Task: estimate the r2SCAN meta-GGA result for LaSc2Si4 (Immm) (-1.5% biaxial strain in the (001) plane, other dimensions held).
Answer: N(E) within ~0.2 eV of E_F 0.403 states/eV per atom, strain energy per atom 7.094 meV per atom and mean in-plane stress σ_∥ (positive = tensile) -3.898 GPa

Task: estimate the DFT-LDA result for Hf6NiGa2 (P-62m) (-1.5% uniaxial strain along [0001]).
Answer: N(E) within ~0.2 eV of E_F 1.045 states/eV per atom